zinc-blende Si0.5Ge0.5 by DFT (PBEsol) (remark: doubtful: it includes the strain energy of another functional's geometry) → energy per atom referenced to the R-3m structure 4.82 meV/atom
Ag by r2SCAN+D3(BJ) (remark: doubtful) → energy per atom referenced to the R-3m structure 1.56 meV/atom